Simulation summary

AgAl4(0001) in R-3m, no. 166, alternative termination by r2SCAN meta-GGA -> work function φ 4.14 eV
Li2Mg2Hg3Al2S9 in P1 by r2SCAN+rVV10 -> theoretical density 4.21 g/cm³, cohesion energy 3.53 eV/atom
Ta3Ir4Al2Sb3 in P-43m, no. 215 by r2SCAN+rVV10 -> mean atomic volume 19.1 A^3/atom
Zr5Ge4 in Pnma, no. 62 by r2SCAN meta-GGA -> mean atomic volume 19.4 A^3/atom
scheelite gadolinium arsenate by HSE06 hybrid DFT -> calculated E_g^dir 6.09 eV
BaCaH4 in P4/nmm by HSEsol -> total magnetic moment per atom 0.00 Bohr magnetons per atom
ceria (CeO2) in Fm-3m, no. 225 by derived from HSE06, and from the study of self-trapping (r2SCAN, with the carrier's self-interaction removed), with any spin-orbit correction -> calculated energy gap, corrected for any spin-orbit coupling, minus the depth of the self-trapped hole (STH) state measured from the VBM 2.70 eV
Pr2ScNbO7 in Imma, no. 74 by r2SCAN meta-GGA -> E_f -3.54 eV/atom